Calculated properties

Crystal & Symmetry & Method & Result \\
\hline
SnY$_3$Rb$_3$Se$_8$ & R$\bar{3}$m & r2SCAN+rVV10 & hull distance 32 meV per atom; cohesive energy 4.40 eV per atom; mass per unit volume 4.47 g/cm^3; SOC-corrected formation energy -1.690 eV per atom \\
RhCa$_2$As$_2$ & C2/m & r2SCAN & 46 component of the elastic stiffness tensor in Voigt notation 2.8 GPa \\
Ir$_3$NiY$_2$Si$_4$ & P$\bar{4}$m2 & r2SCAN & V$_{zz}$ at the Y nucleus 4.89 ×10²¹ V/m²; Y-site field-gradient asymmetry parameter 0.28; V$_{zz}$ at the Ni nucleus -2.85 ×10²¹ V/m²; Ni-site field-gradient asymmetry parameter 0.00; Ni quadrupolar coupling magnitude 11.2 MHz; max. NQR freq. (Ni) 5.58 MHz \\
Ag$_5$As & Cmmm & r2SCAN & optical dielectric constant (real part, 633 nm) -11; imaginary part of the dielectric function at 633 nm 15 \\